Calculated properties

low-density a-InGaZnO<sub>4</sub> (ρ = 4.75 g/cm³), Zn atom (bonded to 3 O and 1 H; to 4 O without the defect; 1.68 Å from the defect) at interstitial H (charge -1; as H on metal; nearest metals Zn at 1.6 Å, Zn at 1.7 Å, Ga at 3.7 Å, In at 3.8 Å and Zn at 3.9 Å) | LAK on r²SCAN geometries (remark: such values missed their lab check; a learned potential made the glass; usually not the lowest form at this charge; includes a lasting rearrangement of the glass) | quadrupole coupling C_Q of ⁶⁷Zn 12.9 MHz